Simulation summary

Ba4Pt5Cd (C2/m) by DFT-r2SCAN => logarithmic average phonon frequency ω_log in r2SCAN 7.4 meV, λ × mean-squared phonon energy 11 meV²
HfZr3N4 (Pm-3m) by DFT-r2SCAN => logarithmic average phonon frequency ω_log in r2SCAN 27.9 meV, r2SCAN London penetration depth λL in the clean limit 30 nm, clean-limit coherence length (r2SCAN) 58 nm, Fermi-surface variation of the superconducting energy gap Δ calculated with r2SCAN 46 %, r2SCAN product λ⟨ω²⟩ of EPC constant and mean square phonon frequency 1207 meV²